{"formula": "bixbyite indium oxide", "case": "Fᵢ-Zn_In complex, charge -1, spin 1/2, on the In site with 6 O at a mean 2.18 Å, about C1 symmetry, nucleus: F with 2 In at 2.13 to 2.15 Å and 1 O at 2.34 Å, part of the defect, 2.34 Å from the atom with the most spin", "xc": "PBEsol on HSE06 geometries", "net spin on the atom (in its Voronoi cell) [electrons]": 0.071}
{"formula": "ordered Hf₀.₅Zr₀.₅O₂", "sg": "Pc", "case": "Y_Zr-F_O complex, polar orthorhombic phase, Hf and Zr in alternate (001) planes, charge -1, spin 1/2, on the O site with 1 Hf and 2 Zr at a mean 2.11 Å, about C1 symmetry, nucleus: Zr with 7 O at 2.07 to 2.22 Å, 3.33 Å from the atom with the most spin", "xc": "HSE06 hybrid DFT", "remark": "this charge is never the stable one", "net spin on the atom (in its Voronoi cell) [electrons]": 0.089, "net s spin on the atom (in its PAW sphere) [electrons]": 0.007, "net d spin on the atom (in its PAW sphere) [electrons]": 0.064}
{"formula": "alpha-Al2O3", "sg": "R-3c", "case": "vanadium (V, which isn't a vacancy) on Al's site, charge +1, spin 1/2, about C1 symmetry, nucleus: Al with 6 O at 1.85 to 1.96 Å, 3.28 Å from the atom with the most spin", "xc": "PBEsol on HSE06 geometries", "net spin on the atom (in its Voronoi cell) [electrons]": 0.004}
{"formula": "hafnium oxide (HfO₂)", "sg": "Pca2₁", "case": "Ti_Hf-C_O complex, charge -1, spin 1/2, on the O site with 3 Hf at a mean 2.10 Å, about C1 symmetry, nucleus: Hf with 6 O at 2.03 to 2.29 Å and 1 C at 2.25 Å, 2.25 Å from the atom with the most spin", "xc": "DD-PBE0 on HSE06 geometries", "remark": "this charge is never the stable one; the electron may be partly the host's own", "net spin on the atom (in its Voronoi cell) [electrons]": 0.009}
{"formula": "4H-silicon carbide", "sg": "P6₃mc", "case": "point defect Pt_Si, 4H polytype, charge 0, spin 1, on the hexagonal site of Si, about Cs symmetry, nucleus: Si with 4 C at 1.85 to 1.89 Å, 3.13 Å from the atom with the most spin, mean of 2 alike", "xc": "DD-PBE0 on HSE06 geometries", "remark": "the ground state is unsure", "net spin on the atom (in its Voronoi cell) [electrons]": 0.027}
{"formula": "aluminum nitride (AlN)", "case": "point defect Ta_Al, charge -1, spin 3/2, about Cs symmetry, nucleus: Ta with 5 N at 2.08 to 2.79 Å, part of the defect and with the most spin", "xc": "r2SCAN on HSE06 geometries", "remark": "sensitive to the k-mesh", "net spin on the atom (in its Voronoi cell) [electrons]": 1.617}
{"formula": "silicon (Si)", "case": "Ge_Si-Au_Si complex, charge +1, spin 1, about Cs symmetry, nucleus: Si with 3 Si at 2.34 to 2.36 Å and 1 Au at 2.43 Å, 2.43 Å from the atom with the most spin", "xc": "r2SCAN on HSE06 geometries", "remark": "the ground state is unsure", "net spin on the atom (in its Voronoi cell) [electrons]": 0.257}
{"formula": "hexagonal lanthanum oxide", "sg": "P3̄m1", "case": "point defect Fe_La, charge 0, spin 5/2, about C3v symmetry, nucleus: La with 7 O at 2.33 to 2.74 Å, 3.36 Å from the atom with the most spin, mean of 3 alike", "xc": "PBEsol on HSE06 geometries", "net spin on the atom (in its Voronoi cell) [electrons]": 0.006}
{"formula": "sinoite (disilicon dinitride oxide)", "case": "point defect Co_Si, charge +1, spin 3, about C1 symmetry, nucleus: Si with 1 O at 1.63 Å and 3 N at 1.71 Å, 3.18 Å from the atom with the most spin", "xc": "r2SCAN on HSE06 geometries", "net spin on the atom (in its Voronoi cell) [electrons]": 0.008}
{"formula": "rutile tin dioxide", "sg": "P4₂/mnm", "case": "point defect Pd_Sn, charge +1, spin 1/2, about C2v symmetry, nucleus: Sn with 6 O at 2.05 to 2.10 Å, 5.49 Å from the atom with the most spin, mean of 2 alike", "xc": "r2SCAN on HSE06 geometries", "net spin on the atom (in its Voronoi cell) [electrons]": -0.002}
{"formula": "low quartz (silica)", "case": "Sn_Si-Ge_Si complex, charge -1, spin 1/2, about C1 symmetry, nucleus: Sn with 4 O at 1.97 to 2.08 Å, part of the defect and with the most spin", "xc": "r2SCAN on HSE06 geometries", "remark": "a lower, rearranged state exists", "net spin on the atom (in its Voronoi cell) [electrons]": 0.403}
{"formula": "rutile titanium dioxide", "case": "point defect W_Ti, charge 0, spin 1, about Cs symmetry, nucleus: Ti with 6 O at 1.93 to 2.00 Å, 3.56 Å from the atom with the most spin", "xc": "PBEsol on HSE06 geometries", "net spin on the atom (in its Voronoi cell) [electrons]": 0.093}
{"formula": "diamond (carbon)", "case": "Cᵢ-Ge_C complex, charge -1, spin 1/2, about Cs symmetry, nucleus: C with 4 C at 1.50 to 1.56 Å, 2.17 Å from the atom with the most spin, mean of 2 alike", "xc": "r2SCAN on HSE06 geometries", "net spin on the atom (in its Voronoi cell) [electrons]": 0.034}
{"formula": "gallium phosphide (GaP)", "case": "point defect Ge_P, charge 0, spin 1/2, about C1 symmetry, nucleus: Ge with 4 Ga at 2.38 to 2.52 Å, part of the defect and with the most spin", "xc": "DD-PBE0 on HSE06 geometries", "remark": "sensitive to the k-mesh", "net spin on the atom (in its Voronoi cell) [electrons]": 0.217}
{"formula": "zinc-blende SiGe", "sg": "F-43m", "case": "interstitial W, an ordered alloy, charge +1, spin 1/2, about C3v symmetry, nucleus: Si with 4 Ge at 2.39 to 2.41 Å, 4.6 Å from the atom with the most spin, mean of 6 alike", "xc": "HSE06 hybrid DFT", "remark": "sensitive to the k-mesh", "net spin on the atom (in its Voronoi cell) [electrons]": 0.001, "net p spin on the atom (in its PAW sphere) [electrons]": -0.002, "net d spin on the atom (in its PAW sphere) [electrons]": 0.001}
{"formula": "HfSiO4", "sg": "I41/amd", "case": "Si on Hf's site next to a vacancy of Hf, charge -1, spin 1/2, about C1 symmetry, nucleus: Hf with 8 O at 2.08 to 2.30 Å, 4.24 Å from the atom with the most spin", "xc": "PBEsol on HSE06 geometries", "net spin on the atom (in its Voronoi cell) [electrons]": 0.000}